Calculated properties

| Crystal | Case | Functional | Remark | Result |
|---|---|---|---|---|
| Si40C44H60 model of a-SiC:H at 42 at% H | reaction Si-CH3 + NH3 → Si-NH2 + CH4 of one molecule with one Si-CH3 bond, at one 1.88 Å bond picked as typical, with the attacked Si bonded to 4 C, and the leaving C to 3 H and 1 Si at angles of 106°, 108° and 120° to the bond, with the molecule beside it, before it reacts | r2SCAN+rVV10 | the glass is a bond-switching model | leaving-group distance d(Si–C_lg) at the attacked Si 1.89 Å; distance between the attacked Si and the N of the molecule 3.80 Å; distance between the N of the molecule and the transferred H 1.02 Å; r(leaving C···transferred H) 3.83 Å |
| wurtzite Al0.67Sc0.33N carrying Be on the cation sublattice at 8.33% site occupancy and O on the anion sublattice at 8.33% site occupancy | cell and ions relaxed to zero stress, single Al28Sc16Be4N44O4 SQS cell | DFT (LDA) | the same calculation in r2SCAN+rVV10 missed its lab check; functionals disagree widely | thickness-mode electromechanical coupling coefficient kt² 43.4 % |
| the Σ89 (850)[001] symmetric tilt grain boundary in fcc Al | - | DFT-r2SCAN | this method missed its lab check | grain boundary energy 0.632 J m⁻²; V_exc/A 0.43 Å |
| amorphous oxide with a metal composition of In:Ga:Zn = 3:1:1 | O atom (bonded to 4 In; 2.91 Å from the defect) at an O vacancy holding one H (charge +1; as H on metal; the missing O was bonded to 3 In; nearest metals In at 2.1 Å, In at 2.1 Å, In at 2.1 Å, Ga at 3.5 Å and In at 3.8 Å) | DFT-r2SCAN | such values missed their lab check; a learned potential made the glass | NQCC C_Q for ¹⁷O -1.46 MHz; quadrupolar asymmetry parameter η_Q 0.57 |
| dissociation of adsorbed MoOCl4 into adsorbed MoCl4 and O on H-precovered Mo(110) (5.3 H atoms per nm²) | A = 1.12 nm² | harmonic transition-state theory on optB88-vdW//rev-vdW-DF2 | the same calculation in rev-vdW-DF2 missed its lab check on clean surfaces' barriers; the saddle has no imaginary mode on a rigid slab; may be too fast, as any rise to the separated fragments isn't counted | log10 of the probability of reaction per impinging gas molecule at 300 °C, provided the layer does not block it 0.0 |
| scandium trialuminide (Al3Sc) | [11-2]-oriented open step edge on the (111) face, L12 structure, unreconstructed, one layer high, from the vicinal (243) surface with terraces 8.6 Å wide, second lowest-energy edge termination in PBEsol at midway chemical potentials, whose least coordinated atom is Al with 6 neighbours, with 0.33 fewer Sc atoms per period than the crystal and its terraces would have, for the Al atom with 8 neighbours within 3.46 Å | DFT-PBEsol | - | outward relaxation perpendicular to the vicinal surface relative to the bulk-terminated position -0.05 Å; mean bond-length relaxation (d − d_bulk)/d_bulk -1.4 % |
| aqueous-phase B–O bond scission by H2O, assisted by HF, in the B(OH)2–OSi(OH)3 cluster model of borosilicate glass | associative attack at 1 molar etchant, with 3 more water molecules included explicitly | PBE0-D3(BJ)/SMD//B3LYP-D4 | this method missed its lab check | overall free-energy barrier ΔG‡ (25 °C, largest climb from the reactants or any earlier minimum) 52.6 kJ mol⁻¹; per-bond log10 TST rate (rate in s⁻¹) for 1 M etchant at T = 25 °C 3.6 |
| Ta((CH3)3CNH)(NH2) adsorbed on N-terminated ε-TaN(10-11) | - | optB88-vdW//rev-vdW-DF2 | the same calculation in rev-vdW-DF2 missed its lab check | ΔE_f [Ta(s), CH4(g), NH3(g), H2(g) reference] -0.33 eV |